revPBE predicts that zinc-blende TiC (F-43m) (remark: doubtful: it includes the strain energy of another functional's geometry) has an energy relative to the rock-salt phase of 638.3 meV per atom.
MACE-MPA-0 (machine-learned potential) predicts that Ag$_{2}$TmY (Fm$\bar{3}$m) (+1.5% equibiaxial strain in (111)) has an E$_{strained}$ − E$_{unstrained}$ of 4.063 meV per atom and a mean biaxial stress (tension positive) of 1.796 GPa.